Computed values

Crystal & Space group & Case & Theory & Remark & Average electron effective mass [mₑ] \\
\hline
NaGaCl$_{3}$Br & Cm & - & PBEsol & - & 0.63 \\
Pb2ZnWO6 & Fm-3m & on the lattice of Ba2ZnWO6 & r²SCAN & - & 1.39 \\
Ag$_{2}$CuPO$_{4}$ & P1 & -1.6% uniaxial strain along [001] & LAK & - & 0.86 \\
TlAlPo$_{2}$ & I4/mcm & - & rSCAN & - & 0.32 \\
CdPb$_{4}$Se$_{5}$ & I4/mmm & +2% biaxial strain in the (110) plane & r²SCAN & - & 0.24 \\
In$_{4}$Ga$_{2}$Se$_{5}$S & P3m1 & at 8 GPa & r²SCAN+D3(BJ) & - & 0.36 \\
Sr4Sn3O10 & I4/mmm & +0.8% biaxial strain in the (100) plane & PBEsol & - & 0.29 \\
C$_{14}$H$_{12}$Ag$_{2}$F$_{6}$N$_{4}$S$_{4}$ & P$\bar{1}$ & - & r²SCAN+D3(BJ) & - & 2.31 \\
Cs$_{2}$AuH$_{5}$ & I4mm & - & PBEsol & - & 0.74 \\
Ca$_{4}$N$_{2}$HBr & R$\bar{3}$m & - & PBEsol & - & 0.76 \\
BaMgAg2Ta2O8 & P-3 & - & mBJ & - & 0.58 \\
LiNbO3-type magnesium metatitanate & - & +1% biaxial strain in the (0001) plane & r²SCAN & doubtful & 1.96 \\
C4H16Cl6N2Pt & Immm & -2.4% uniaxial strain along [100] & WC & doubtful & 2.36 \\
scheelite-type calcium selenate & - & on the lattice of CaMoO4 & r²SCAN & - & 0.54 \\
Ge$_{2}$SeTe & P2$_{1}$/m & - & r²SCAN+rVV10 & - & 0.22 \\
InNF & C2/m & - & HSE06 & - & 0.57 \\